MgZnO2 (magnesium zinc oxide) (space group R3m) (+2.4% (0001) biaxial strain, out-of-plane dimension fixed) was studied in rigid-ion Morse (force field), where its strain energy equals 12.62 meV/atom and its mean in-plane stress (negative in compression) equals 6.700 GPa.